crystal & method & remark & result \\
\hline
F-43m ZnTe(110) on I-42d CuInTe2(110) & r2SCAN+rVV10 with dielectric-dependent hybrid r2SCAN band edges & this method missed its lab check & conduction offset (film less substrate) 0.94 eV \\
SiGe(100) covered by MoRh3 & DFT (r2SCAN) & - & interface energy -0.38 J/m² \\
cubic AlSb(110) on top of tetragonal SnO2(110) & r2SCAN+rVV10 & - & work of separation 1.27 J/m²; shortest distance across 1.78 Å; interface dipole -1.47 eV \\
SrSnO3/LaAl0.75Lu0.25O3 on GdScO3(001) & a dielectric-dependent hybrid+SOC & this method failed a lab check: barrier for electrons & electron barrier from the first layer into the second 2.567 eV \\